Calculated properties

Q: What does PET-MAD-S 1.6 (machine-learned potential) give for InB3P4 (space group #215)?
A: The Vickers hardness (empirical estimate) is 11.53 GPa, the longitudinal speed of sound in a polycrystal is 7.832 km/s, the transverse speed of sound in a polycrystal is 4.494 km/s and the elastic Debye temperature is 604.0 K.